First-principles data

Compound & Case & Functional & Remark & Result \\
\hline
HfO$_{2}$ (amorphous, 6.7 surface OH per nm²) & C atom (bonded to 3 H and N; one of 3 alike) of intact adsorbed NMe3, coverage 0.84 per nm² & HSE06 ΔSCF on r2SCAN+rVV10 geometries & not checked against measurements; one small patch, and a learned potential made the glass & core-level C 1s binding-energy shift (relative to C bonded to 3 H and N in gaseous NMe3) -0.88 eV \\
gas-phase dissociation SnCl3(StBu)⁻ → SnCl3 + StBu⁻ & - & ωB97M-V//ωB97X-D3(BJ) & not checked against measurements & 0 K dissociation energy 2.84 eV \\
a-InGaZnO (In:Ga:Zn = 1:2:1) & Ga atom (bonded to 4 O at 1.84 to 1.90 Å), defect-free, quenched sample 3 & r²SCAN & such values missed their lab check; a learned potential made the glass & ⁷¹Ga quadrupole coupling constant (C_Q) 18.7 MHz; EFG tensor asymmetry 0.57 \\
a-InGaZnO (In:Ga:Zn = 3:2:1) & In atom (bonded to 5 O at 2.08 to 2.19 Å), defect-free, quenched sample 1 & r2SCAN with semicore states & such values missed their lab check, which had only other elements; a learned potential made the glass & indium-115 quadrupolar coupling C_Q 206 MHz \\